Computed values

Formula; Space group; System; Functional; Remark; Result
Nb2PdSi2; Immm; -1.5% [100] uniaxial strain; PBEsol; without LO-TO splitting; top zone-centre optical mode 501 cm-1
Ag4OSe; P4mm; -; SCAN+rVV10; doubtful; hole conductivity effective mass (directional harmonic mean) 0.469 m_0